DFT results

| compound | symmetry | functional | avg. NN distance at the Cs site (12 neighbors) [Å] |
|---|---|---|---|
| RbCsI2O6 | Pm | PBEsol | 3.250 |